Computed values

## MgO4Ru (space group Pnc2, orthorhombic)
r2SCAN+SOC results
density of states within about 0.4 eV of the Fermi level: 0.617 states/eV per atom

## H3Mo2W (space group Cmcm, orthorhombic)
DFT (r2SCAN) results
density of states within about 0.4 eV of the Fermi level: 0.418 states/eV per atom
highest zone-centre vibration of the computed cell: 1082 cm⁻¹
energy of mixing from WH and MoH in the P63/mmc structure: -1.056 meV/atom

## CuPS (space group Pnma)
rSCAN results
density of states within about 0.4 eV of the Fermi level: 0.078 states/eV per atom

## B5CZr6 (space group P4/mmm, tetragonal), in the unit cell of Zr6CN5
HISS results
density of states within about 0.4 eV of the Fermi level: 0.371 states/eV per atom